First-principles data

monoclinic HfO₂ (space group P2₁/c), pair made of indium on the hafnium site and niobium on the hafnium site, charge -1, spin 1/2, about C1 symmetry, nucleus: Hf with 7 O at 2.03 to 2.25 Å, 3.42 Å from the atom with the most spin by hybrid DFT (HSE06) (remark: hardly checked against measurements for such a metal; the isotropic part lacks core polarization) → ¹⁷⁷Hf principal hyperfine coupling constant (smallest in magnitude) 22.4 MHz, principal component of A(¹⁷⁷Hf) with the second-largest magnitude 23.3 MHz, ¹⁷⁷Hf principal hyperfine coupling constant (largest in magnitude) 24.9 MHz
zircon-type HfSiO₄, pair made of boron on the silicon site and yttrium on the hafnium site, charge -1, spin 1/2, about Cs symmetry, nucleus: Hf with 8 O at 2.10 to 2.26 Å, 4.19 Å from the atom with the most spin by hybrid DFT (HSE06) (remark: the isotropic part lacks core polarization) → ¹⁷⁷Hf principal hyperfine coupling constant (smallest in magnitude) 21.4 MHz, principal component of A(¹⁷⁷Hf) with the second-largest magnitude 21.4 MHz, ¹⁷⁷Hf principal hyperfine coupling constant (largest in magnitude) 35.4 MHz
alpha-Al₂O₃, pair made of hafnium on the aluminum site and hafnium on the aluminum site, charge 0, spin 1, about Ci symmetry, nucleus: Hf with 6 O at 2.05 to 2.17 Å, part of the defect and with the most spin, mean of 2 alike by hybrid DFT (HSE06) (remark: hardly checked against measurements for such a metal; the ground state is unsure; the orbital term is left out, and may be large; the isotropic part lacks core polarization) → ¹⁷⁷Hf principal hyperfine coupling constant (smallest in magnitude) 6.20 MHz, principal component of A(¹⁷⁷Hf) with the second-largest magnitude 8.05 MHz, ¹⁷⁷Hf principal hyperfine coupling constant (largest in magnitude) 30.9 MHz
HfZrO4 (space group Pc), W on Hf's site, polar orthorhombic phase, Hf and Zr in alternate (001) planes, charge 0, spin 1, about C1 symmetry, nucleus: Hf with 7 O at 2.03 to 2.26 Å, 3.5 Å from the atom with the most spin by hybrid DFT (HSE06) (remark: hardly checked against measurements for such a metal; the isotropic part lacks core polarization) → ¹⁷⁷Hf principal hyperfine coupling constant (smallest in magnitude) 6.31 MHz, principal component of A(¹⁷⁷Hf) with the second-largest magnitude 6.71 MHz, ¹⁷⁷Hf principal hyperfine coupling constant (largest in magnitude) 7.47 MHz